## Ba4H4At3I [#107]
PBEsol results
mean electron effective mass: 0.46 m_e